Calculated properties

[r2SCAN meta-GGA] Y₅P₄S [Immm, no. 71] (remark: without LO-TO splitting): highest phonon wavenumber at q = 0 (without LO–TO splitting) = 311 1/cm
[r2SCAN meta-GGA] CdHgSeTe [R3m] (remark: without LO-TO splitting): highest phonon wavenumber at q = 0 (without LO–TO splitting) = 172 1/cm
[PET-OMAD-S (machine-learned potential)] BeHg₃S₄ [Amm2, no. 38] (remark: without LO-TO splitting): highest phonon wavenumber at q = 0 (without LO–TO splitting) = 487 1/cm
[PET-OMat-S (machine-learned potential)] Ni₅PtFe₄Mn₂ [Pmm2, no. 25] (remark: without LO-TO splitting): highest phonon wavenumber at q = 0 (without LO–TO splitting) = 272 1/cm
[GGA-PBEsol] Ba₂I₃Br [P3̄m1, no. 164] (remark: without LO-TO splitting): highest phonon wavenumber at q = 0 (without LO–TO splitting) = 119 1/cm
[PET-OMAD-S (machine-learned potential)] CsAuBr2 [P4/nmm] (remark: without LO-TO splitting): highest phonon wavenumber at q = 0 (without LO–TO splitting) = 170 1/cm
[MACE-MPA-0 (machine-learned potential)] CuRh₂Ti₃ [P3̄m1, no. 164] (remark: without LO-TO splitting): highest phonon wavenumber at q = 0 (without LO–TO splitting) = 231 1/cm
[PET-OMAD-S+D3(BJ) (machine-learned potential)] C₁₆H₆Cl₂N₄ [P2₁/c, no. 14] (remark: without LO-TO splitting): highest phonon wavenumber at q = 0 (without LO–TO splitting) = 3107 1/cm
[GGA-PBEsol] VZnPO₆ [Cm, no. 8] (remark: without LO-TO splitting): highest phonon wavenumber at q = 0 (without LO–TO splitting) = 1143 1/cm
[PET-OMat-S (machine-learned potential)] Ge₁₀SSeTe₈ [C2/m, no. 12] (remark: without LO-TO splitting): highest phonon wavenumber at q = 0 (without LO–TO splitting) = 193 1/cm
[SevenNet-l3i5 (machine-learned potential)] NbTaPb₂O₇ [Amm2, no. 38] (remark: without LO-TO splitting): highest phonon wavenumber at q = 0 (without LO–TO splitting) = 797 1/cm
[HSE06 hybrid DFT] HfNiAgAl [F-43m] (remark: without LO-TO splitting): highest phonon wavenumber at q = 0 (without LO–TO splitting) = 296 1/cm
[MACE-MPA-0 (machine-learned potential)] Au₂Pd₆Re [C2/m, no. 12] (remark: without LO-TO splitting): highest phonon wavenumber at q = 0 (without LO–TO splitting) = 180 1/cm
[GGA-PBEsol] Pt₇V₆ [R3̄m, no. 166] (remark: without LO-TO splitting): highest phonon wavenumber at q = 0 (without LO–TO splitting) = 325 1/cm
[SevenNet-l3i5 (machine-learned potential)] Cu₂YLaO₄ [P3̄m1, no. 164] (remark: without LO-TO splitting): highest phonon wavenumber at q = 0 (without LO–TO splitting) = 715 1/cm
[GGA-PBEsol] Hf₂LaNaO₆ [R3, no. 146] (remark: doubtful; without LO-TO splitting): highest phonon wavenumber at q = 0 (without LO–TO splitting) = 812 1/cm